Calculated properties

DFT-r2SCAN run on CsBaF3 (C2/c) finished: mean atomic volume = 24.7 Å^3/atom
r2SCAN+U+rVV10 run on CuPuBr5 (C2/c) finished: energy separation between the spin-up and spin-down valence band maxima = 0.22 eV, opposite-spin conduction band edge above the CBM = 1.55 eV